HSE06 hybrid DFT run on Sr2SnO2S2(010) surface [C2/m], 3.8 Å thick layer finished: calculated Eg^dir = 4.237 eV
SevenNet-0 (machine-learned potential) run on plutonium triiodide (PuI3) [Cmcm], sheet, 1 monolayer (remark: doubtful: it includes the strain energy of another functional's geometry) finished: formation energy from the elements = -1.35 eV atom⁻¹
DFT (PBEsol) run on ordered CdS0.75Se0.25 [P-4m2], neutral cadmium monovacancy (VCd) (next to 2 S and 2 Se), 32 atoms per supercell, pure elements as reference finished: defect formation enthalpy ΔHf = 3.65 eV
PET-MAD-S 1.6 (machine-learned potential) run on BaPdAg2In4 [R-3m] finished: single-crystal elastic constant C44 = 21.26 GPa, Poisson's ratio from the Hill-averaged bulk and shear moduli = 0.336, longitudinal wave speed cL in a polycrystal = 3.191 km/s, shear sound speed (polycrystalline) = 1.585 km/s, θD^el = 182.3 K